Q: What does GGA-PBEsol give for a neutral Sb-on-In antisite defect in Ni6In2SnSb in P-6m2 (30-atom cell, from the pure elements)?
A: The ΔEf is -0.62 eV.

Task: estimate the EAM (force field) result for CoNi2 in P-3m1.
Answer: C44 66.97 GPa, Hill-averaged Poisson ratio 0.311, polycrystalline P-wave velocity 5.640 km s⁻¹, transverse acoustic velocity vT in polycrystalline form 2.954 km s⁻¹ and Debye temperature from elastic constants 442.6 K

Q: What does GGA-PBEsol give for a (0 1 0)-oriented surface of ScZrGa4 in Imm2 (6.6 Å film)?
A: The electronic density of states near the Fermi level (within about 0.2 eV) is 0.609 states/eV per atom.

Task: estimate the GGA-PBEsol result for a (1 0 0)-oriented surface of SmRh2Ge2 in I4/mmm (4.1 Å film).
Answer: net magnetization 1.15 μ_B/atom

Q: What does GGA-PBEsol give for a Li-for-Ga substitution in TiMo2GaC2 in P6_3/mmc (1 in 8)?
A: The electronic density of states near the Fermi level (within about 0.4 eV) is 0.407 states/eV per atom.

Q: What does GGA-PBEsol give for a neutral Au-on-Ca antisite defect in Ca2Pd3AuGa4 in P-4m2 (30-atom cell)?
A: The electronic density of states near the Fermi level (within about 0.4 eV) is 0.466 states/eV per atom.

Task: estimate the r²SCAN result for a neutral Mn-site vacancy in MnAu5Cu2 in Pbam (32-atom cell).
Answer: electronic density of states near the Fermi level (within about 0.4 eV) 0.294 states/eV per atom, spin polarization P close to the Fermi level -7.94 %, total spin magnetic moment of the cell 13.49 μ_B and maximum atom-resolved spin moment 4.321 μ_B

Q: What does GGA-PBEsol give for an Al-for-Sn substitution (4-fold site) in BaIr2Sn2 in Cmme (1 in 12)?
A: The electronic density of states near the Fermi level (within about 0.4 eV) is 0.558 states/eV per atom.

Task: estimate the r²SCAN result for a (0 1 0)-oriented surface of Y6As5Bi in C2/m (12.4 Å film).
Answer: surface energy γ 1.50 J/m^2

Task: estimate the SevenNet-l3i5 (machine-learned potential) result for Li2Ba2ThS5 in C2/m.
Answer: formation enthalpy -1.88 eV per atom

Task: estimate the HSE result for the (001) surface of Ti5Co6Ni in Immm (17.8 Å film).
Answer: electronic density of states near the Fermi level (within about 0.2 eV) 0.494 states/eV per atom

Q: What does HISS give for a (10-10)-oriented surface of NiAs-type baria (9.7 Å film)?
A: The calculated smallest valence-to-conduction band gap at the same k-point is 2.171 eV.
Measurements on bulk BaO (NaCl type, Fm-3m) find a smallest direct gap of 3.98 eV (single crystal, 2 K, direct gap at X point).

Q: What does HSE06+D3(BJ) give for a Cl-for-S substitution in SiSSe in P-1 (1 in 12) (remark: doubtful: it includes the strain energy of another functional's geometry)?
A: The energy of substitution is 1.08 eV.

Task: estimate the GGA-PBEsol result for a neutral In-site vacancy (next to 1 Au, 1 Cu and 6 Sn) in AuCuInSn3 in P3m1 (36-atom cell, from the pure elements).
Answer: ΔEf 0.34 eV

Q: What does r2SCAN+D3(BJ)-ATM give for Sn substituting for Te in BeTe in F-43m (1 in 27)?
A: The total spin magnetic moment of the cell is 2 μ_B and the maximum atom-resolved spin moment is 0.330 μ_B.

Task: estimate the GGA-PBEsol result for Ni6InGa in P4/mmm.
Answer: electronic density of states near the Fermi level (within about 0.4 eV) 1.066 states/eV per atom, spin polarization P close to the Fermi level -26.45 % and maximum atom-resolved spin moment 0.332 μ_B

Q: What does r²SCAN give for Ta2Nb5V5 in P2/m?
A: The electronic density of states near the Fermi level (within about 0.4 eV) is 1.457 states/eV per atom.

Q: What does HSE12s give for Lu substituting for Nb in C15 NbCo2 in Fd-3m (1 in 8) (remark: doubtful: the cell isn't fully relaxed)?
A: The electronic density of states near the Fermi level (within about 0.4 eV) is 0.615 states/eV per atom, the spin polarization P close to the Fermi level is -14.26 %, the total spin magnetic moment of the cell is 36.09 μ_B and the maximum atom-resolved spin moment is 2.357 μ_B.

Task: estimate the GGA-PBEsol result for Rb2TlBr3 in Immm.
Answer: atomic volume 38.3 Å^3/atom

Q: What does HSE give for Ru4RhPt3 in P4mm (remark: doubtful: it includes the strain energy of another functional's geometry)?
A: The formation enthalpy is 0.04 eV per atom.

Task: estimate the r²SCAN result for a (0 1 0)-oriented surface of ZnVO3 in Cmcm (10.2 Å film).
Answer: net magnetization 0.20 μ_B/atom

Q: What does r²SCAN give for the (010) surface of RbCO2 in Pbam (22.6 Å film)?
A: The calculated band-gap energy is 0.00 eV.

Task: estimate the HSE03 result for a (10-10)-oriented surface of Sr6RhSb2 in P-62m (22.5 Å film).
Answer: electronic density of states near the Fermi level (within about 0.2 eV) 0.528 states/eV per atom

Task: estimate the PBEsol+DMFT result for a (11-20)-oriented surface of CoCu2Al4 in R-3m (4.1 Å film).
Answer: maximum long-time d-shell magnetic moment in the paramagnetic phase 1.103 μ_B, largest instantaneous d-shell magnetic moment 1.652 μ_B and effective mass enhancement 2.192